Simulation summary

| Crystal | System | Functional | Remark | Equilibrium trap charge state with EF at Ev of a-In3GaZn2O8 [e] | Equilibrium defect charge in the n-type limit, EF = EC of amorphous In3GaZn2O8 [e] |
|---|---|---|---|---|---|
| N-on-O substitutional defect near the amorphous HfO2/amorphous In3GaZn2O8 heterointerface | 2.6 Å from interface 1 in a-In3GaZn2O8, coordinated by 3 In and 1 Zn | HISS | one site in one model; shallow levels aren't counted; includes a wider rearrangement of the stack; a more oxidized form may be more stable; its depth differs with its charge | 5 | -1 |